formula; symmetry; theory; average volume per atom [Å³ per atom]
DyNi3Be2; P6/mmm, hexagonal; r²SCAN; 12
La3TiO; Pm-3m, cubic; r²SCAN+rVV10; 26
Y4PtAg3; P4/mmm, tetragonal; r²SCAN; 23
SrO3; Aea2, orthorhombic; r²SCANh; 14
CdSc2S4; Fd-3m; r²SCAN; 22
Mg4CdS5; R3m, rhombohedral; HSE; 23
MnFe4SiB2; I4/mcm; r²SCAN; 10
Zr4InGe7; Pmm2, orthorhombic; r²SCAN; 19